First-principles data

Calculations on CH₃CHCH₂ on Al-terminated RuAl(100) with rev-vdW-DF2 (remark: this method missed its lab check) yield a binding energy to the surface (negative if bound) of -0.86 eV and a formation energy (reference species: CH₄(g), H₂(g)) of 1.97 eV.

Calculations on CH₂F₂/a-Al₂O₃ with 7.2 surface OH groups per nm² (coverage 0.90 per nm², intact) with HSE06-D3//r2SCAN+rVV10 (remark: not checked against measurements; one small patch, and a learned potential made the glass; the surface is metastable, as it has a lower form) yield a ΔE_ads (negative means binding) of -0.46 eV.

With r2SCAN+rVV10, we obtain for TiCl4 adsorbed on bare Ru(0001) (coverage 0.99 per nm², intact) (remark: this method missed its lab check) a ΔE_ads (negative means binding) of -3.53 eV.

With RPBE-D3//r2SCAN+rVV10, we obtain for C₂H₄ over chlorinated rutile TiO₂(110) bearing Cl at 2.6 nm⁻² in terminal and 2.6 nm⁻² in bridging sites (coverage 0.87 per nm², intact) (remark: not checked against measurements; depends on the slab's thickness) a ΔE_ads (negative means binding) of -0.51 eV.